Calculated properties

1. clean Si(111)-2×2 adatom surface, reaction H2S(g) → SH* + H* (dissociative adsorption; SH goes to the Si adatom and H to the Si rest atom) at an adatom and the nearest rest atom (bare Si and bare Si), surface cell area 1.54 nm²: transition-state theory on HSE06-D3(BJ)//r²SCAN+rVV10 (remark: r2SCAN+rVV10 missed its lab check on barriers) lg(r/s⁻¹) per free surface site, gas → TS, 1 Torr, 600 °C 4.5, lg(r/s⁻¹) per free surface site, gas → TS, 1 Torr, 800 °C 4.1, lg(r/s⁻¹) per free surface site, gas → TS, 1 Torr, 1000 °C 3.9
2. bare GaAs(110) surface, reaction PH3(g) → PH2* + H* (dissociative adsorption; PH2 goes to the Ga atom and H to the Sb atom) at two bonded surface atoms (bare Ga and bare Sb), surface cell area 1.35 nm²: transition-state theory on RPBE//r²SCAN+rVV10 (remark: r2SCAN+rVV10 missed its lab check on barriers) lg(r/s⁻¹) per free surface site, gas → TS, 1 Torr, 400 °C -6.2, lg(r/s⁻¹) per free surface site, gas → TS, 1 Torr, 550 °C -4.5, lg(r/s⁻¹) per free surface site, gas → TS, 1 Torr, 700 °C -3.3
3. α-cristobalite SiO2(101) surface with 4.9 single silanol groups/nm², reaction O-SiH(NMe2)(OH)* + H2O → O-SiH(OH)2* + HNMe2 (co-reactant's ligand exchange; following O-H* + SiH(NMe2)3 → O-SiH(NMe2)2* + HNMe2 and then O-SiH(NMe2)2* + H2O → O-SiH(NMe2)(OH)* + HNMe2; the grafted Si is bonded to one O of the surface), 1.63 nm² surface cell: transition-state theory on HSE06-D3(BJ)//r²SCAN+rVV10 with a CCSD(T) cluster correction (remark: r2SCAN+rVV10 missed its lab check on barriers; a higher saddle may lie on the way) log_10 r for barrier crossing from the gas phase (r in s⁻¹ per unoccupied site, p = 1 Torr, T = 100 °C) -0.8, log_10 r for barrier crossing from the gas phase (r in s⁻¹ per unoccupied site, p = 1 Torr, T = 200 °C) -0.3, log_10 r for barrier crossing from the gas phase (r in s⁻¹ per unoccupied site, p = 1 Torr, T = 300 °C) 0.0, log_10 r for barrier crossing from the gas phase (r in s⁻¹ per unoccupied site, p = 1 Torr, T = 400 °C) 0.2, log_10 k(100 °C) for barrier crossing by the adsorbed reactant (k in s⁻¹) -0.4, log_10 k(200 °C) for barrier crossing by the adsorbed reactant (k in s⁻¹) 2.3
4. Ge(111) with a monolayer of H (one on each outermost Ge atom), etch step (*Ge)GeH2Cl + HF(g) → *GeH + GeH2ClF(g) (HF breaking the last Ge-Ge back bond), 1.25 nm² supercell: transition-state theory on HSE06-D3(BJ)//r²SCAN+rVV10 (remark: r2SCAN+rVV10 missed its lab check on barriers) common logarithm of the rate in s⁻¹ per empty site for crossing the barrier from the gas at 1 Torr and 25 °C -26.4, common logarithm of the rate in s⁻¹ per empty site for crossing the barrier from the gas at 1 Torr and 250 °C -13.8, common logarithm of the rate in s⁻¹ per empty site for crossing the barrier from the gas at 1 Torr and 600 °C -7.1, log10 of the forward rate constant (s⁻¹) at 25 °C, starting from the adsorbed reactant -21.4, log10 of the forward rate constant (s⁻¹) at 250 °C, starting from the adsorbed reactant -7.1, log10 of the forward rate constant (s⁻¹) at 600 °C, starting from the adsorbed reactant 0.5
5. bare α-Al2O3(0001), reaction SiCl4 → SiCl3* + Cl* (dissociative adsorption), 1.37 nm² surface cell: transition-state theory on RPBE//r²SCAN+rVV10 (remark: r2SCAN+rVV10 missed its lab check on barriers) log_10 r for barrier crossing from the gas phase (r in s⁻¹ per unoccupied site, p = 1 Torr, T = 100 °C) -15.3, log_10 r for barrier crossing from the gas phase (r in s⁻¹ per unoccupied site, p = 1 Torr, T = 200 °C) -11.8, log_10 r for barrier crossing from the gas phase (r in s⁻¹ per unoccupied site, p = 1 Torr, T = 300 °C) -9.5, log_10 r for barrier crossing from the gas phase (r in s⁻¹ per unoccupied site, p = 1 Torr, T = 400 °C) -7.9
6. bare Al(111), reaction NH3 → NH2* + H* (dissociative adsorption), 1.10 nm² cell: transition-state theory on RPBE//r²SCAN+rVV10 (remark: r2SCAN+rVV10 missed its lab check on barriers) lg(r/s⁻¹) per free surface site, gas → TS, 1 Torr, 100 °C -9.0, lg(r/s⁻¹) per free surface site, gas → TS, 1 Torr, 200 °C -6.5, lg(r/s⁻¹) per free surface site, gas → TS, 1 Torr, 300 °C -4.8, lg(r/s⁻¹) per free surface site, gas → TS, 1 Torr, 400 °C -3.6, base-10 logarithm of the rate constant (s⁻¹) at 100 °C, with the adsorbed state as the initial state -2.8, base-10 logarithm of the rate constant (s⁻¹) at 200 °C, with the adsorbed state as the initial state 0.4
7. bare InAs(110) surface, reaction GeH4(g) → GeH3* + H* (dissociative adsorption; GeH3 goes to the In atom and H to the As atom) at two bonded surface atoms (bare In and bare As), surface cell area 1.57 nm²: transition-state theory on RPBE//r²SCAN+rVV10 (remark: r2SCAN+rVV10 missed its lab check on barriers) lg(r/s⁻¹) per free surface site, gas → TS, 1 Torr, 400 °C -6.7, lg(r/s⁻¹) per free surface site, gas → TS, 1 Torr, 550 °C -4.7, lg(r/s⁻¹) per free surface site, gas → TS, 1 Torr, 700 °C -3.4
8. Si0.5Ge0.5(100)(2×1) with two Cl per dimer (one on each atom), etch step (*GeCl)(*Si)2SiCl + HCl(g) → (*GeCl)(*Si)SiCl2 + *SiH (HCl breaking the Si-Si back bond), Si site, nearest neighbors before the step: Cl 2.05 Å, Si 2.34 Å, Si 2.36 Å, Ge 2.47 Å, bond broken: 2.36 Å, cell area: 1.22 nm²: transition-state theory on RPBE//r²SCAN+rVV10 (remark: r2SCAN+rVV10 missed its lab check on barriers; one random arrangement of the alloy) common logarithm of the rate in s⁻¹ per empty site for crossing the barrier from the gas at 1 Torr and 25 °C -34.7, common logarithm of the rate in s⁻¹ per empty site for crossing the barrier from the gas at 1 Torr and 250 °C -18.6, common logarithm of the rate in s⁻¹ per empty site for crossing the barrier from the gas at 1 Torr and 600 °C -9.9
9. a-Ta2O5 with 4.7 OH/nm², reaction O-Ta(NtBu)(NEt2)2* + H2O → O-Ta(NtBu)(NEt2)(OH)* + HNEt2 (co-reactant's ligand exchange; following O-H* + Ta(NtBu)(NEt2)3 → O-Ta(NtBu)(NEt2)2* + HNEt2; the grafted Ta is bonded to one O of the surface), surface cell area 1.27 nm²: transition-state theory on rev-vdW-DF2//r²SCAN+rVV10 (remark: r2SCAN+rVV10 missed its lab check on barriers; one patch of a glass that a learned potential made; the starting surface has a lower form) lg(r/s⁻¹) per free surface site, gas → TS, 1 Torr, 400 °C 4.7, base-10 logarithm of the rate constant (s⁻¹) at 100 °C, with the adsorbed state as the initial state 10.0, base-10 logarithm of the rate constant (s⁻¹) at 200 °C, with the adsorbed state as the initial state 10.6, base-10 logarithm of the rate constant (s⁻¹) at 300 °C, with the adsorbed state as the initial state 11.0, base-10 logarithm of the rate constant (s⁻¹) at 400 °C, with the adsorbed state as the initial state 11.3
10. diamond(111) fully capped with H (one H per top C, 1.0 ML), etch step (*C)3CH + H(g) → (*C)2CH2 + *C• (H• breaking the C-C back bond), 0.88 nm² supercell: transition-state theory on rev-vdW-DF2//r²SCAN+rVV10 (remark: r2SCAN+rVV10 missed its lab check on barriers; a lower path may exist; semilocal DFT tends to lower or remove radicals' barriers) common logarithm of the rate in s⁻¹ per empty site for crossing the barrier from the gas at 1 Torr and 25 °C -28.6, common logarithm of the rate in s⁻¹ per empty site for crossing the barrier from the gas at 1 Torr and 250 °C -14.2, common logarithm of the rate in s⁻¹ per empty site for crossing the barrier from the gas at 1 Torr and 600 °C -6.6, log10 of the forward rate constant (s⁻¹) at 25 °C, starting from the adsorbed reactant -24.0
11. β-Si3N4(0001) slab with 6.0 NH2 and 6.0 NH surface sites per nm², reaction N-SiH2(NMe2)* + NH3 → N-SiH2(NH2)* + HNMe2 (co-reactant's ligand exchange; following N-H* + SiH2(NMe2)2 → N-SiH2(NMe2)* + HNMe2; the grafted Si is bonded to one NH of the surface), 1.50 nm² surface cell: transition-state theory on RPBE//r²SCAN+rVV10 (remark: r2SCAN+rVV10 missed its lab check on barriers) log_10 r for barrier crossing from the gas phase (r in s⁻¹ per unoccupied site, p = 1 Torr, T = 100 °C) -18.3, log_10 r for barrier crossing from the gas phase (r in s⁻¹ per unoccupied site, p = 1 Torr, T = 200 °C) -13.9, log_10 r for barrier crossing from the gas phase (r in s⁻¹ per unoccupied site, p = 1 Torr, T = 300 °C) -11.1, log_10 r for barrier crossing from the gas phase (r in s⁻¹ per unoccupied site, p = 1 Torr, T = 400 °C) -9.0
12. clean zb ZnS(110) slab, etch step *Zn + *SH + HBr(g) → *Zn-Br + H2S(g) (HBr turning SH into H2S; once the site has reacted with 1 HBr), surface unit cell of 1.22 nm²: transition-state theory on HSE06-D3(BJ)//r²SCAN+rVV10 (remark: not checked against measurements; a higher saddle may lie on the way; a lower path may exist; the barrier may be largely the molecule's release from another site; the saddle may be that of another motion) log10 of the pseudo-first-order rate constant in s⁻¹ per free site, from the gas at 1 Torr and 250 °C 0.0, log10 of the pseudo-first-order rate constant in s⁻¹ per free site, from the gas at 1 Torr and 600 °C 1.4, base-10 logarithm of the forward rate constant in s⁻¹ at 25 °C, with the adsorbed state as the initial state -3.7, base-10 logarithm of the forward rate constant in s⁻¹ at 250 °C, with the adsorbed state as the initial state 3.7, base-10 logarithm of the forward rate constant in s⁻¹ at 600 °C, with the adsorbed state as the initial state 7.6
13. otherwise uncovered (110) surface of InSb, reaction AsH3(g) + Cl* → AsH2* + HCl(g) (exchange with a surface group; the molecule's H atom bonds to the surface group's Cl atom, and the rest of the molecule stays on the surface) at a surface In atom, adjacent Sb-H group, surface supercell of 1.80 nm²: transition-state theory on r²SCAN+rVV10 (remark: not checked against measurements; a higher saddle may lie on the way; the barrier may be largely the molecule's release from another site) lg(r/s⁻¹) per free surface site, gas → TS, 1 Torr, 300 °C -7.8, lg(r/s⁻¹) per free surface site, gas → TS, 1 Torr, 400 °C -6.2, lg(r/s⁻¹) per free surface site, gas → TS, 1 Torr, 500 °C -5.0, base-10 logarithm of the rate constant (s⁻¹) at 300 °C, with the adsorbed state as the initial state -3.1, base-10 logarithm of the rate constant (s⁻¹) at 400 °C, with the adsorbed state as the initial state -0.7, base-10 logarithm of the rate constant (s⁻¹) at 500 °C, with the adsorbed state as the initial state 1.1
14. H-terminated 4H-SiC(000-1) (one H per surface C atom), etch step (*Si)2CH2 + H(g) → (*Si)CH3 + *Si• (H• breaking the C-Si back bond, from the C side; once the site has reacted with 1 H2), 0.98 nm² supercell: transition-state theory on r²SCAN+rVV10 (remark: this method missed its lab check on barriers; a lower path may exist; for an etchant aimed at that atom, though a free one may go elsewhere; on the hexagonally stacked one of this polytype's two terraces; semilocal DFT tends to lower or remove radicals' barriers) common logarithm of the rate in s⁻¹ per empty site for crossing the barrier from the gas at 1 Torr and 25 °C 0.6, common logarithm of the rate in s⁻¹ per empty site for crossing the barrier from the gas at 1 Torr and 250 °C 2.5, common logarithm of the rate in s⁻¹ per empty site for crossing the barrier from the gas at 1 Torr and 600 °C 3.6
15. otherwise clean AlN(10-10), reaction H2O(g) + Cl* → OH* + HCl(g) (exchange with a surface group; the molecule's H atom bonds to the surface group's Cl atom, and the rest of the molecule stays on the surface) at a surface Al atom, a neighbouring N bears H, 1.23 nm² cell: transition-state theory on HSE06-D3(BJ)//r²SCAN+rVV10 (remark: not checked against measurements; a barrierless path may exist; the products lie above the transition state; the saddle may be that of another motion) lg(r/s⁻¹) per free surface site, gas → TS, 1 Torr, 1100 °C 1.6, lg(r/s⁻¹) per free surface site, gas → TS, 1 Torr, 1350 °C 2.0, lg(r/s⁻¹) per free surface site, gas → TS, 1 Torr, 1600 °C 2.2
16. amorphous AlF3, ligand transfer F* + TiCl4 → Cl* + TiFCl3, which hands Cl to a top Al atom (originally bonded to 5 F), 1.39 nm² cell: transition-state theory on HSE06-D3(BJ)//r²SCAN+rVV10 (remark: r2SCAN+rVV10 missed its lab check on barriers; a lower path may exist; one site of one small amorphous model; the barrier may be largely the molecule's release from another site; the products lie above the transition state) log10 of the pseudo-first-order rate constant in s⁻¹ per free site, from the gas at 1 Torr and 150 °C 1.1, log10 of the pseudo-first-order rate constant in s⁻¹ per free site, from the gas at 1 Torr and 250 °C 1.1, log10 of the pseudo-first-order rate constant in s⁻¹ per free site, from the gas at 1 Torr and 350 °C 1.1, base-10 logarithm of the forward rate constant in s⁻¹ at 150 °C, with the adsorbed state as the initial state 3.0, base-10 logarithm of the forward rate constant in s⁻¹ at 250 °C, with the adsorbed state as the initial state 4.8, base-10 logarithm of the forward rate constant in s⁻¹ at 350 °C, with the adsorbed state as the initial state 6.0
17. β-Ga2O3(010) (clean surface), etch step *Ga + *OH + HF(g) → *Ga-F + H2O(g) (HF turning OH into H2O; once the site has reacted with 1 HF), 1.37 nm² supercell: transition-state theory on r²SCAN+rVV10 (remark: not checked against measurements; the products lie above the transition state; the surface is metastable, as it has a lower form) common logarithm of the rate in s⁻¹ per empty site for crossing the barrier from the gas at 1 Torr and 600 °C 4.7
18. bare GaN(10-10) surface, reaction N2H4(g) → NH2* + NH2* (dissociative adsorption; NH2 goes to the Ga atom and NH2 to the N atom) at two bonded surface atoms (bare Ga and bare N), surface cell area 1.32 nm²: transition-state theory on ωB97M-V//r²SCAN+rVV10 (remark: r2SCAN+rVV10 missed its lab check on barriers; its electronic state is in doubt) lg(r/s⁻¹) per free surface site, gas → TS, 1 Torr, 700 °C -4.4, lg(r/s⁻¹) per free surface site, gas → TS, 1 Torr, 900 °C -2.9, lg(r/s⁻¹) per free surface site, gas → TS, 1 Torr, 1100 °C -1.8, base-10 logarithm of the rate constant (s⁻¹) at 700 °C, with the adsorbed state as the initial state -2.6, base-10 logarithm of the rate constant (s⁻¹) at 900 °C, with the adsorbed state as the initial state 0.6, base-10 logarithm of the rate constant (s⁻¹) at 1100 °C, with the adsorbed state as the initial state 2.9
19. InP(110) clean surface, reaction H2O → OH* + H* (dissociative adsorption), surface cell area 1.47 nm²: transition-state theory on RPBE//r²SCAN+rVV10 (remark: r2SCAN+rVV10 missed its lab check on barriers) lg(r/s⁻¹) per free surface site, gas → TS, 1 Torr, 100 °C -9.6, lg(r/s⁻¹) per free surface site, gas → TS, 1 Torr, 200 °C -7.1, lg(r/s⁻¹) per free surface site, gas → TS, 1 Torr, 300 °C -5.5, lg(r/s⁻¹) per free surface site, gas → TS, 1 Torr, 400 °C -4.3, base-10 logarithm of the rate constant (s⁻¹) at 100 °C, with the adsorbed state as the initial state -4.8, base-10 logarithm of the rate constant (s⁻¹) at 200 °C, with the adsorbed state as the initial state -1.2
20. (2×2) reconstruction of clean GaAs(111)B, reaction Zn(CH3)2(g) → ZnCH3* + CH3* (dissociative adsorption) at two atoms of one trimer (bare As and bare As), surface cell area 1.66 nm²: transition-state theory on HSE06-D3(BJ)//r²SCAN+rVV10 (remark: r2SCAN+rVV10 missed its lab check on barriers) lg(r/s⁻¹) per free surface site, gas → TS, 1 Torr, 400 °C -1.3, lg(r/s⁻¹) per free surface site, gas → TS, 1 Torr, 550 °C -0.8, lg(r/s⁻¹) per free surface site, gas → TS, 1 Torr, 700 °C -0.3, base-10 logarithm of the rate constant (s⁻¹) at 400 °C, with the adsorbed state as the initial state 6.4, base-10 logarithm of the rate constant (s⁻¹) at 550 °C, with the adsorbed state as the initial state 7.5, base-10 logarithm of the rate constant (s⁻¹) at 700 °C, with the adsorbed state as the initial state 8.3
21. non-crystalline HfF4, ligand transfer F* + HI → I* + HF, which hands I to a top Hf atom (originally bonded to 6 F), surface unit cell of 1.39 nm²: transition-state theory on ωB97M-V//r²SCAN+rVV10 (remark: r2SCAN+rVV10 missed its lab check on barriers; one site of one small amorphous model; the products lie above the transition state) log10 of the pseudo-first-order rate constant in s⁻¹ per free site, from the gas at 1 Torr and 150 °C -1.0, log10 of the pseudo-first-order rate constant in s⁻¹ per free site, from the gas at 1 Torr and 250 °C -0.4, log10 of the pseudo-first-order rate constant in s⁻¹ per free site, from the gas at 1 Torr and 350 °C 0.0, base-10 logarithm of the forward rate constant in s⁻¹ at 150 °C, with the adsorbed state as the initial state 4.8, base-10 logarithm of the forward rate constant in s⁻¹ at 250 °C, with the adsorbed state as the initial state 6.3, base-10 logarithm of the forward rate constant in s⁻¹ at 350 °C, with the adsorbed state as the initial state 7.3
22. clean WC(0001) surface with tungsten termination, etch step CHF3(g) → CHF2 (on 3 W) + F (on 3 W) (CHF3 breaking its C-F bond), surface unit cell of 0.88 nm²: transition-state theory on RPBE//r²SCAN+rVV10 (remark: not checked against measurements) log10 of the pseudo-first-order rate constant in s⁻¹ per free site, from the gas at 1 Torr and 25 °C -23.3, log10 of the pseudo-first-order rate constant in s⁻¹ per free site, from the gas at 1 Torr and 250 °C -12.0, log10 of the pseudo-first-order rate constant in s⁻¹ per free site, from the gas at 1 Torr and 600 °C -5.7
23. Ge(001) surface with a 2×1 surface unit cell and H termination, reaction Si3H8(g) + H* → Si2H5* + SiH4(g) (exchange with a surface group; the molecule's Si atom gives one of its own H atoms to the leaving group, and takes the surface's) at a surface Sn atom next to Ge, surface cell area 2.56 nm²: transition-state theory on RPBE//r²SCAN+rVV10 (remark: not checked against measurements; a lower path may exist) lg(r/s⁻¹) per free surface site, gas → TS, 1 Torr, 300 °C -16.7, lg(r/s⁻¹) per free surface site, gas → TS, 1 Torr, 400 °C -14.0, lg(r/s⁻¹) per free surface site, gas → TS, 1 Torr, 500 °C -11.9
24. hydroxylated anatase-phase TiO2 (001), terminal OH site density 4.7 per nm², reaction OH* + N2H4 → NHNH2* + H2O (surface group's replacement), surface cell area 1.28 nm²: transition-state theory on r²SCAN+rVV10 (remark: not checked against measurements; a barrierless path may exist; the products lie above the transition state) lg(r/s⁻¹) per free surface site, gas → TS, 1 Torr, 200 °C 4.0, lg(r/s⁻¹) per free surface site, gas → TS, 1 Torr, 300 °C 3.4, lg(r/s⁻¹) per free surface site, gas → TS, 1 Torr, 400 °C 2.9, base-10 logarithm of the rate constant (s⁻¹) at 100 °C, with the adsorbed state as the initial state 4.0, base-10 logarithm of the rate constant (s⁻¹) at 200 °C, with the adsorbed state as the initial state 5.9, base-10 logarithm of the rate constant (s⁻¹) at 300 °C, with the adsorbed state as the initial state 7.1
25. monoclinic HfO2(-111) surface, hydroxylated to 2.3 terminal OH nm⁻² and 2.3 bridging OH nm⁻², with 2.3 H2O nm⁻², reaction O-H* + GaMe3 → O-GaMe2* + CH4 (first ligand exchange), surface cell area 1.31 nm²: transition-state theory on rev-vdW-DF2//r²SCAN+rVV10 (remark: r2SCAN+rVV10 missed its lab check on barriers) lg(r/s⁻¹) per free surface site, gas → TS, 1 Torr, 100 °C 2.4, lg(r/s⁻¹) per free surface site, gas → TS, 1 Torr, 200 °C 1.9, lg(r/s⁻¹) per free surface site, gas → TS, 1 Torr, 300 °C 1.5, lg(r/s⁻¹) per free surface site, gas → TS, 1 Torr, 400 °C 1.3
26. bare (001) surface of monoclinic WO3, reaction H2S → SH* + H* (dissociative adsorption), surface cell area 1.08 nm²: transition-state theory on rev-vdW-DF2//r²SCAN+rVV10 (remark: r2SCAN+rVV10 missed its lab check on barriers) lg(r/s⁻¹) per free surface site, gas → TS, 1 Torr, 100 °C -1.9, lg(r/s⁻¹) per free surface site, gas → TS, 1 Torr, 200 °C -1.2, lg(r/s⁻¹) per free surface site, gas → TS, 1 Torr, 300 °C -0.8, lg(r/s⁻¹) per free surface site, gas → TS, 1 Torr, 400 °C -0.4, base-10 logarithm of the rate constant (s⁻¹) at 100 °C, with the adsorbed state as the initial state -0.4, base-10 logarithm of the rate constant (s⁻¹) at 200 °C, with the adsorbed state as the initial state 2.2
27. clean InN(0001)-2×2 with In adatoms, reaction CH4(g) → CH3* + H* (dissociative adsorption; CH3 goes to the In rest atom and H to the In adatom) at an adatom and the nearest rest atom (bare In and bare In), 1.30 nm² cell: transition-state theory on r²SCAN+rVV10 (remark: this method missed its lab check on barriers; the path was followed in a higher electronic state) lg(r/s⁻¹) per free surface site, gas → TS, 1 Torr, 400 °C -6.9, lg(r/s⁻¹) per free surface site, gas → TS, 1 Torr, 550 °C -5.0, lg(r/s⁻¹) per free surface site, gas → TS, 1 Torr, 700 °C -3.6
28. CuCl(110) slab, ligand transfer Cl* + HCOOH → HCOO* + HCl, which hands HCOO to a top Cu atom (originally bonded to 3 Cl), surface unit cell of 1.60 nm²: transition-state theory on r²SCAN+rVV10 (remark: this method missed its lab check on barriers; a lower path may exist; the whole slab distorted, so it may not be the real surface) log10 of the pseudo-first-order rate constant in s⁻¹ per free site, from the gas at 1 Torr and 150 °C -5.1, log10 of the pseudo-first-order rate constant in s⁻¹ per free site, from the gas at 1 Torr and 250 °C -3.9, log10 of the pseudo-first-order rate constant in s⁻¹ per free site, from the gas at 1 Torr and 350 °C -3.1, base-10 logarithm of the forward rate constant in s⁻¹ at 150 °C, with the adsorbed state as the initial state -1.3, base-10 logarithm of the forward rate constant in s⁻¹ at 250 °C, with the adsorbed state as the initial state 1.3, base-10 logarithm of the forward rate constant in s⁻¹ at 350 °C, with the adsorbed state as the initial state 3.0